Calculations on interstitial Mo in YAG (Y3Al5O12) (Ia-3d) with r2SCAN with HSE06 band edges (remark: a lower state may be missing; less sure for a partly filled d or f shell; an unsure finite-size correction; the host's gap may be too narrow) yield a (5+/4+) thermodynamic transition level above the valence band edge of 1.47 eV, a (5+/4+) thermodynamic transition level below the conduction band edge of 4.78 eV, a (4+/3+) thermodynamic transition level above the valence band edge of 2.68 eV, a (4+/3+) thermodynamic transition level below the conduction band edge of 3.57 eV, a (3+/2+) thermodynamic transition level above the valence band edge of 4.01 eV and a (3+/2+) thermodynamic transition level below the conduction band edge of 2.25 eV.

With HSE, we obtain for Li_{Mg} in MgO (remark: the host's gap may be too narrow; not checked against measurements) a (0/1−) thermodynamic transition level above the valence band edge of 0.38 eV and a (0/1−) thermodynamic transition level below the conduction band edge of 6.15 eV. Experimentally, MgO (Fm-3m) has a defect level above the valence band of 0.69 eV (single crystal, for Li, acceptor, Li on Mg site, thermal activation energy, thermally stimulated depolarisation) and a defect level above the valence band of 0.6 eV (for Li, acceptor on Mg site, hole release energy).

Calculations on an extra Co atom in OSG (SiCOH) with a methyl group on every Si (averaged over cells with only the lowest-energy site of each counted) with r²SCAN (remark: not checked against measurements; the glass is a bond-switching model) yield a (2+/1+) thermodynamic transition level above the valence band edge of 1.11 eV, a (1+/0) thermodynamic transition level above the valence band edge of 3.53 eV and a (0/1−) thermodynamic transition level above the valence band edge of 4.51 eV.

With HISS, we obtain for Pt on Si's site in beta-Si3N4 (P63/m) (net spin 0 μB at charge 0 and 1 μB at charge -1) (remark: this method missed its lab check) a (0/1−) thermodynamic transition level above the valence band edge of 2.37 eV and a (0/1−) thermodynamic transition level below the conduction band edge of 4.25 eV.

Calculations on Zn_{Zr} in monoclinic ZrO2 with r2SCAN with HSE06 band edges (remark: the host's gap may be too narrow; the carriers probably lie mostly on the host's atoms) yield a (0/2−) thermodynamic transition level above the valence band edge of 1.27 eV and a (0/2−) thermodynamic transition level below the conduction band edge of 3.94 eV.

With r2SCAN+rVV10 with HSE06 band edges, we obtain for Ta_{i} in AlSb (remark: a lower state may be missing; spin-orbit coupling matters here, and is left out; less sure for a partly filled d or f shell) a (2+/1+) thermodynamic transition level above the valence band edge of 0.66 eV, a (2+/1+) thermodynamic transition level below the conduction band edge of 1.10 eV, a (1+/0) thermodynamic transition level above the valence band edge of 1.06 eV, a (1+/0) thermodynamic transition level below the conduction band edge of 0.69 eV, a (0/1−) thermodynamic transition level above the valence band edge of 1.43 eV and a (0/1−) thermodynamic transition level below the conduction band edge of 0.33 eV.

With HSE, we obtain for F on O's site next to a vacancy of O in HfSiO4 (I41/amd) (in its lowest form at each charge) (remark: its two charges lie on unlike sites or axes; not checked against measurements) a (1+/1−) thermodynamic transition level above the valence band edge of 5.62 eV, a ∂(ε(+1/-1) − E_VBM)/∂P of 9 meV/GPa and a pressure coefficient of the depth of the (+1/-1) charge transition level below the conduction band edge of 16 meV/GPa.

With DD-RSH-CAM, we obtain for interstitial Mo in rhombohedral YOF (R-3m) (remark: a lower state may be missing; less sure for a partly filled d or f shell; the host's gap may be too wide; this method missed its lab check) a (4+/3+) thermodynamic transition level above the valence band edge of 3.20 eV, a (4+/3+) thermodynamic transition level below the conduction band edge of 5.33 eV, a (3+/2+) thermodynamic transition level above the valence band edge of 3.46 eV, a (3+/2+) thermodynamic transition level below the conduction band edge of 5.07 eV, a (2+/1+) thermodynamic transition level above the valence band edge of 5.39 eV and a (2+/1+) thermodynamic transition level below the conduction band edge of 3.14 eV.

Calculations on N on O's site in amorphous In-Ga-Zn oxide (In:Ga:Zn = 3:1:2) (at an O site originally bonded to In at 2.07 Å, In at 2.13 Å, In at 2.15 Å) with HSE (remark: a learned potential made the glass; not checked against measurements, and a related check on crystals missed; one site in one model; includes a lasting rearrangement of the glass) yield a (1+/1−) thermodynamic transition level above the valence band edge of 2.22 eV.

With HSE, we obtain for Cu_In in free-standing monolayer InSe (remark: a charge is only barely stable; such values missed their lab check) a (1+/0) thermodynamic transition level above the valence band edge of 0.02 eV, a (1+/0) thermodynamic transition level below the conduction band edge of 2.25 eV and a (+1/0) transition level referenced to vacuum of -6.41 eV.

Calculations on C_{O} in hexagonal La2O3 (P-3m1) (Wyckoff 1a site, coordinated by 6 La and 6 O, mean neighbour distance 2.94 Å) with G0W0 from r2SCAN + r2SCAN relaxation energies (remark: r2SCAN misplaces the host's 4f levels; an unsure finite-size correction; the host's gap may be too narrow; not converged with the cell's size; not checked against measurements) yield a (6+/4+) thermodynamic transition level above the valence band edge of 1.98 eV.

With r²SCAN, we obtain for Ti_{Hf} in o-HfO2 (Pca21) (ground-state configuration in each charge state) (remark: not checked against measurements) a (0/1−) thermodynamic transition level above the valence band edge of 3.28 eV, a ∂(ε(0/-1) − E_VBM)/∂P of 17 meV/GPa and a pressure coefficient of the depth of the (0/-1) charge transition level below the conduction band edge of -6 meV/GPa.

With DD-RSH-CAM, we obtain for Ce_{Ga} in GaInZnO4 (R3m) (remark: less sure for a partly filled d or f shell; the host's gap may be too wide; not checked against measurements) a (1+/0) thermodynamic transition level above the valence band edge of 3.85 eV and a (1+/0) thermodynamic transition level below the conduction band edge of 0.62 eV.

With dielectric-dependent range-separated hybrid r2SCAN, we obtain for platinum adatom on a free-standing trigonal-prismatic (2H) WSe2 monolayer (remark: a charge is only barely stable; such values missed their lab check) a (1+/0) thermodynamic transition level above the valence band edge of 0.05 eV, a (1+/0) thermodynamic transition level below the conduction band edge of 2.53 eV and a (+1/0) transition level referenced to vacuum of -5.72 eV.

With G0W0 from r2SCAN + r2SCAN relaxation energies, we obtain for Nb_{Ge} in zinc-blende Ge0.5Si0.5 (remark: less sure for a partly filled d or f shell; a charge may not be stable; not converged with the cell's size; not checked against measurements) a (1+/0) thermodynamic transition level above the valence band edge of 0.31 eV.

With r²SCAN, we obtain for iridium interstitial in hydrogenated SiCN glass, 39 at.% hydrogen (averaged over cells with only the lowest-energy site of each counted) (remark: not checked against measurements; the glass is a bond-switching model; inside a band) a (3+/1+) thermodynamic transition level above the valence band edge of -0.47 eV.

With DD-RSH-CAM, we obtain for C on S's site in wurtzite CdS (P63mc) a (3+/2+) thermodynamic transition level above the valence band edge of 0.84 eV, a (3+/2+) thermodynamic transition level below the conduction band edge of 1.97 eV, a (2+/0) thermodynamic transition level above the valence band edge of 1.20 eV, a (2+/0) thermodynamic transition level below the conduction band edge of 1.61 eV, a (0/1−) thermodynamic transition level above the valence band edge of 1.68 eV and a (0/1−) thermodynamic transition level below the conduction band edge of 1.13 eV.

With r2SCAN with HSE06 band edges + a polaron self-interaction correction, we obtain for Al_{i} in zeta-Nb2O5 (remark: a lower state may be missing; the host's gap is unsure) a (3+/2+) thermodynamic transition level above the valence band edge of 3.45 eV and a (3+/2+) thermodynamic transition level below the conduction band edge of 0.61 eV.

With r2SCAN with HSE06 band edges, we obtain for Ta_{i} in tetragonal rutile SnO2 (remark: a lower state may be missing; spin-orbit coupling matters here, and is left out; less sure for a partly filled d or f shell; an unsure finite-size correction; the host's gap may be too narrow) a (5+/3+) thermodynamic transition level above the valence band edge of 2.16 eV and a (5+/3+) thermodynamic transition level below the conduction band edge of 0.69 eV.

Calculations on Ta_{Al} in AlAs with DD-RSH-CAM (remark: spin-orbit coupling matters here, and is left out; less sure for a partly filled d or f shell) yield a (2+/1+) thermodynamic transition level above the valence band edge of 0.47 eV, a (2+/1+) thermodynamic transition level below the conduction band edge of 1.76 eV, a (1+/0) thermodynamic transition level above the valence band edge of 1.03 eV and a (1+/0) thermodynamic transition level below the conduction band edge of 1.20 eV.

Calculations on S on O's site in ferroelectric LiNbO3 (R3c) with r2SCAN with HSE06 band edges (remark: an unsure finite-size correction; the host's gap is unsure) yield a (6+/2+) thermodynamic transition level above the valence band edge of 2.39 eV and a (6+/2+) thermodynamic transition level below the conduction band edge of 2.64 eV.

Calculations on Hf_{Ge} in cristobalite-like GeSe2 (I-42d) with r2SCAN+rVV10 with HSE06 band edges (remark: spin-orbit coupling matters here, and is left out; less sure for a partly filled d or f shell) yield a (0/2−) thermodynamic transition level above the valence band edge of 1.73 eV and a (0/2−) thermodynamic transition level below the conduction band edge of 0.64 eV.

Calculations on H_{Te} in rhombohedral GeTe with r2SCAN+rVV10 with HSE06 band edges (remark: spin-orbit coupling matters here, and is left out; a charge may not be stable; this method missed its lab check) yield a (1+/1−) thermodynamic transition level above the valence band edge of 0.08 eV and a (1+/1−) thermodynamic transition level below the conduction band edge of 0.64 eV.

With r2SCAN with HSE06 band edges, we obtain for Sc_{C} in C (Fd-3m) (remark: less sure for a partly filled d or f shell; the host's gap may be too narrow; this method missed its lab check) a (1+/0) thermodynamic transition level above the valence band edge of 0.91 eV, a (1+/0) thermodynamic transition level below the conduction band edge of 4.39 eV, a (0/1−) thermodynamic transition level above the valence band edge of 2.18 eV and a (0/1−) thermodynamic transition level below the conduction band edge of 3.12 eV.

Calculations on Rh_Pt defect in a free-standing 1T-PtS2 monolayer with r2SCAN+rVV10 (remark: such values missed their lab check) yield a (1+/0) thermodynamic transition level above the valence band edge of -0.20 eV, a (1+/0) thermodynamic transition level below the conduction band edge of 2.26 eV, a (+1/0) transition level referenced to vacuum of -6.88 eV, a (0/1−) thermodynamic transition level above the valence band edge of 0.75 eV, a (0/1−) thermodynamic transition level below the conduction band edge of 1.32 eV and a (0/-1) transition level referenced to vacuum of -5.93 eV.

With HSE06 on r2SCAN geometries, we obtain for an extra Sb atom in fluorosilicate glass (SiOF) with 7% F (mean over cells' lowest sites) (remark: not checked against measurements; the glass is a bond-switching model) a (3+/2+) thermodynamic transition level above the valence band edge of 1.19 eV, a (2+/1+) thermodynamic transition level above the valence band edge of 2.22 eV, a (1+/0) thermodynamic transition level above the valence band edge of 3.75 eV and a (0/1−) thermodynamic transition level above the valence band edge of 6.37 eV.

Calculations on Si_{Hf} in ordered Hf0.5Zr0.5O2 (P21) (atomically ordered alloy) with r2SCAN with HSE06 band edges (remark: a charge may not be stable; the host's gap may be too narrow; the carriers probably lie mostly on the host's atoms) yield a (0/1−) thermodynamic transition level above the valence band edge of 4.77 eV and a (0/1−) thermodynamic transition level below the conduction band edge of 0.94 eV.

With DD-RSH-CAM, we obtain for Au_{W} in 2H-WS2 (remark: spin-orbit coupling matters here, and is left out; less sure for a partly filled d or f shell) a (0/1−) thermodynamic transition level above the valence band edge of 0.46 eV and a (0/1−) thermodynamic transition level below the conduction band edge of 1.15 eV.

Calculations on Er on C's site in 4H-SiC (P63mc) (on the 2a site with 4 Si neighbours at a mean 1.89 Å) with DD-RSH-CAM (remark: this method missed its lab check; 4f levels left out) yield a (1+/1−) thermodynamic transition level above the valence band edge of 2.66 eV and a (1+/1−) thermodynamic transition level below the conduction band edge of 0.67 eV.

With r²SCAN, we obtain for As_{O} in beta-Ga2O3 (on O bonded to 3 Ga at 1.87 Å on average, magnetization 0 μB per cell at charge +1 and 1 μB per cell at charge 0, not the lowest-energy form at charge 0) (remark: one charge is never the lowest (negative U); this method missed its lab check) a (1+/0) thermodynamic transition level above the valence band edge of 2.70 eV and a (1+/0) thermodynamic transition level below the conduction band edge of 0.32 eV.

Calculations on Zr_Mo in free-standing monolayer 2H-MoS2 with r2SCAN+rVV10 + spin-orbit coupling (remark: such values missed their lab check) yield a (1+/0) thermodynamic transition level above the valence band edge of -0.23 eV, a (1+/0) thermodynamic transition level below the conduction band edge of 1.96 eV, a (+1/0) transition level referenced to vacuum of -6.35 eV, a (0/1−) thermodynamic transition level above the valence band edge of 0.65 eV, a (0/1−) thermodynamic transition level below the conduction band edge of 1.08 eV and a (0/-1) transition level referenced to vacuum of -5.47 eV.

Calculations on the (F_{O} + Vac_{Zn}) complex in ZnO (ground-state configuration in each charge state) with HSEsol (remark: not checked against measurements) yield a (1+/0) thermodynamic transition level above the valence band edge of 0.28 eV, a ∂(ε(+1/0) − E_VBM)/∂P of -18 meV/GPa and a pressure coefficient of the depth of the (+1/0) charge transition level below the conduction band edge of 32 meV/GPa.